Simulation summary

| Crystal | Case | Theory | Remark | ¹⁷O quadrupolar coupling constant C_Q [MHz] | EFG asymmetry parameter η |
|---|---|---|---|---|---|
| low-density amorphous InGaZnO4 (4.75 g/cm³) | O atom (of a hydroxyl; neighbours Zn at 1.90 Å (which has 4 O), In at 2.12 Å (5 O); H at 0.992 Å; 0.99 Å from the defect) at interstitial H (charge -1; as a hydroxyl; nearest metals Zn at 2.5 Å, In at 2.7 Å, In at 2.7 Å, Ga at 2.9 Å and Ga at 3.6 Å) | LAK on r2SCAN geometries | such values missed their lab check; a learned potential made the glass; it may ionize in a larger cell; metals trap two of the electrons, and in HSE06 such forms are almost never as stable as charge +1 | 6.06 | 0.80 |